DFT results

Calculations on tetragonal ZrSiS(001) grown on orthorhombic AlGaN2(010) [wurtzite (10-10)] with r²SCAN+rVV10 yield a shortest interatomic distance across the interface of 1.77 Å and an interfacial dipole of 0.524 eV.
With r²SCAN+rVV10, we obtain for Fm-3m Al(111) on P21/m ZrS3(001) a shortest interatomic distance across the interface of 2.29 Å and an interfacial dipole of -0.788 eV.